With DFT (PBEsol), we obtain for trigonal Y3AsS2 in P-3m1, #164 a cell volume per atom of 21.5 Å3/atom.

With r2SCAN meta-GGA, we obtain for CrB-type HfAl in Cmcm an intrinsic resistivity at 300 K of 24.6 micro-ohm cm.